Simulation summary

[r2SCAN] BiInTe₂ [R3̄m, #166]: mean atomic volume = 33.7 Å³/atom